DFT results

With vdW-DF, we obtain for a thin (100)-oriented layer of Mg2 N3 Ta1 (~10 Å thick ({11-20} of the parent hexagonal lattice), outermost Mg replaced by Cd) an ionization potential (IP) of 5.1 eV.
With hybrid DFT (HSE06), we obtain for the (110) surface of Al1 In1 N4 Sc2 (space group P4/mmm, No. 123) (d_slab = 8.9 Å) an ionization potential (IP) of 4.4 eV.
Calculations on a sheet of CrSCl (space group Pmmn) (2 layers) with DFT (r2SCAN) yield an ionization potential (IP) of 6.8 eV.
Calculations on the (11-20) surface of Al2 In2 N3 P1 (space group P3m1, No. 156) (d_slab = 6.8 Å) with DFT (r2SCAN) yield an ionization potential (IP) of 5.1 eV.
Calculations on the (100) surface of Cd1 Mg2 S2 Se1 (space group Cmc21, No. 36) (d_slab = 18.5 Å) with DFT (r2SCAN) yield an ionization potential (IP) of 6.4 eV.
Calculations on the (11-20) surface of C2 S1 Sc4 Se1 (space group P-6m2, No. 187) (d_slab = 6.9 Å) with DFT-PBEsol yield an ionization potential (IP) of 4.1 eV.
Calculations on the (10-11) surface of Ag2 Ca1 Li2 P2 (space group R-3m, No. 166) (d_slab = 10.9 Å) with r2SCAN+D4+SOC yield an ionization potential (IP) of 3.6 eV.
Calculations on the (100) surface of Al1 Ga1 Sb2 (space group Pca21, No. 29) (d_slab = 15.0 Å) with HSEsol yield an ionization potential (IP) of 4.9 eV.
Calculations on the (100) surface of BaSrSi (space group Pnma) (4.2 Å film) with SG4 yield an ionization potential (IP) of 2.2 eV.
Calculations on the (100) surface of Cl6 K2 Li1 Sc1 (space group I4/m, No. 87) (d_slab = 3.4 Å) with DFT-PBEsol yield an ionization potential (IP) of 6.5 eV.
With HISS, we obtain for a neutral Te vacancy (VTe) (site 2 of 9) in a sheet of Bi3 In1 Sb2 Te9 (30 atoms per supercell) an ionization potential (IP) of 4.9 eV.
With PBEsol+D3, we obtain for the (100) surface of AgHg2AlSe4 (space group I-42m) (15.0 Å film) an ionization potential (IP) of 5.8 eV.